When tetragonal perovskite SnTiO3 is calculated with LDA (remark: doubtful: it includes the strain energy of another functional's geometry), the E_f is -2.56 eV/atom.
We ran PET-OMat-S (machine-learned potential) on tetragonal Co1 Mn2 Rh5 Ti8 [#139] and found that its transverse sound velocity vt of the polycrystalline aggregate is 2.501 km s⁻¹ and its elastic-constant Debye temperature TD is 346.1 K.
When Ga2SnI6 [R3] is calculated with GLLB-SC (remark: doubtful), the conduction-band effective mass is 0.62 m₀.
In experiments on In2Ge2O7 (C2/m), the band gap is 4.43 eV. When thortveitite-type In2Ge2O7 is calculated with r2SCAN, the calculated band gap is 2.68 eV.
We ran PET-OMat-S (machine-learned potential) on a neutral P monovacancy in tetragonal Ni2 P2 U1 [#139] (vs. pure elements, 25 atoms/cell) and found that its formation enthalpy is 2.40 eV.
When a neutral Mg monovacancy in tetragonal Au1 In1 Mg2 [#123] (32-atom simulation cell) is calculated with r²SCAN+D3(BJ)+SOC, the DOS near EF (about ±0.4 eV) is 0.322 states/eV per atom.
When monoclinic F8 Ni2 Pt1 [#12] is calculated with LDA+U (remark: not the ground state), the maximum spin magnetic moment on a single atom is 1.779 μB.
We ran r²SCAN+D3(BJ) on tetragonal C4 Nb4 Ti1 [#87] and found that its DOS near EF (about ±0.4 eV) is 0.401 states/eV per atom.
We ran r²SCAN+rVV10 on orthorhombic Ni7 V1 [#38] and found that its cell volume per atom is 10.5 Å³/atom.
When orthorhombic Ga3 N1 P2 [#44] is calculated with evGW0@r²SCAN, the calculated direct band gap is 1.389 eV.
When CdHg3Ge2Te8 [C2] is calculated with HSE06, the E_f is -0.22 eV/atom.
We ran HISS on the (010) surface plane of monoclinic Au1 Bi1 O2 [#11] (film 10.9 angstroms in thickness) and found that its electron affinity (EA) is 3.24 eV.
When the (110) surface plane of orthorhombic Cu1 Pd3 Zn1 [#63] (film 7.9 angstroms in thickness) is calculated with r²SCAN+SOC, the γ_surf is 1.73 J m-2.
We ran r²SCAN+D3(BJ)-ATM on a neutral O monovacancy (next to 2 Ga) in tetragonal Ba2 Ga1 Nb1 O6 [#123] (vs. pure elements, 30 atoms/cell) (remark: doubtful: it includes the strain energy of another functional's geometry) and found that its formation enthalpy is 4.79 eV.
When the (001) surface plane of monoclinic Fr1 Ga1 S2 [#15] (film 8.2 angstroms in thickness) is calculated with HSE06, the calculated band gap is 3.61 eV.
When a (001) thin film of Ag1 B1 S2 (film thickness ~9 Å, plane indexed on the ordered lattice, Te replacing the outermost S atoms) is calculated with r2SCAN, the E_vac − E_VBM is 5.85 eV.
We ran PBEsol on Ga-site Sn (9-fold site) in hexagonal Au6 Ga4 Sr1 [#187] (sublattice concentration 1/12) and found that its substitution energy is 0.27 eV.
We ran r2SCAN on a neutral S-on-Se antisite defect in tetragonal Cu1 In5 S4 Se4 [#111] (vs. pure elements, 28 atoms/cell) and found that its formation enthalpy is -0.11 eV.
We ran TM on Se-site Sb (site 4 of 6) in trigonal S4 Se6 Sn4 Zr1 [#156] (sublattice concentration 1/18) (remark: doubtful: the moment doesn't fit the electron count, so bands are partly filled on this k-mesh) and found that its net spin magnetization integrated over the cell is 0.760 μB and its maximum spin magnetic moment on a single atom is 0.117 μB.
When a neutral In-on-Sr antisite defect in orthorhombic Ag1 In2 Sr1 [#63] (vs. pure elements, 32 atoms/cell) is calculated with PBEsol, the formation enthalpy is 1.52 eV.
We ran optB88-vdW on the (110) surface plane of tetragonal Hf1 Pd2 Sr1 [#123] (film 9.6 angstroms in thickness) and found that its E_vac − EF is 2.30 eV.
When the (110) surface plane of tetragonal Cu2 La3 Zn1 [#123] (film 7.7 angstroms in thickness) is calculated with PBEsol, the E_vac − EF is 3.02 eV.
We ran r2SCAN on the (11-20) surface of TiNbMo4Ru2 [R-3m] (4.4 Å film) and found that its γ_surf is 2.42 J m-2.
When Na substituting for Hf in HfTiAsP [P-6m2] (1 in 8) is calculated with r2SCAN, the DOS near EF (about ±0.4 eV) is 0.407 states/eV per atom.